Formula; Space group; Theory; Remark; Result
As2 Cs2 Er2 O12 W1; No. 19; PBE0; 4f moments left out; total magnetic moment per atom 0.00 μ_B/atom
orthorhombic cadmium metastannate; -; r²SCAN; -; ε∞ (r2SCAN) 4.59